Calculated properties

| Crystal | Space group | Case | Functional | Result | measured |
|---|---|---|---|---|---|
| magnesium aluminium oxide spinel | Fd-3m, No. 227 | - | the RPA on formation and cohesion (on r²SCAN's orbitals) | RPA cohesive energy 5.88 eV/atom; ΔEf^RPA -3.36 eV/atom | cohesive energy = 6.101 eV per atom, formation enthalpy = -553 kcal/mol (spinel, 298 K) |
| Tl4V2O7 | P-3m1 | (0001) surface | r²SCAN | ionization energy 5.20 eV | - |
| rhombohedral Pt6LaB2 | R-3m, No. 166 | - | r²SCAN | average volume per atom 15.8 Å3/atom | - |
| monoclinic ordered Hf0.5Ti2.5N2 | C2/m, No. 12 | - | r²SCAN | D_calc 6.68 g/cc; energy above the lowest-energy combination of other phases 78 meV per atom; energy of cohesion 6.49 eV/atom; Fermi-level density of states 0.51 per eV per atom | - |
| ScFe2Si2 | Pbcm | - | r²SCAN | K0 147 GPa | - |
| orthorhombic Bi2GeO5 | Cmc2_1, No. 36 | - | HSE | calculated energy gap 3.75 eV | Bi2GeO5 (orthorhombic, Cmc21): optical gap = 3.35 eV (powder, nanostructure, from absorption edge near 370 nm, nanosheet microflowers, UV-vis diffuse reflectance) |
| tetragonal Cu6Ca2P5 | I4/mmm, No. 139 | (1 0 7) face | r²SCAN | specific surface energy 0.63 J/m² | - |
| orthorhombic dicobalt nitride | Pnnm, No. 58 | (1 1 1) face | r²SCAN | specific surface energy 1.26 J/m² | - |
| tetragonal CuAgI2 | I-42d, No. 122 | - | r²SCAN | E_f -0.25 eV/atom | - |
| olivine ferric orthophosphate | Pnma, No. 62 | - | r²SCAN+U | shear modulus of elasticity 53 GPa; Young's modulus 123 GPa | - |
| hexagonal Fe2Mn3Ge3 | P6_3/mcm, No. 193 | - | r²SCAN | average volume per atom 13.7 Å3/atom | - |
| orthorhombic Al3Sr2Si | Pmm2, No. 25 | - | r²SCAN | K0 49 GPa | - |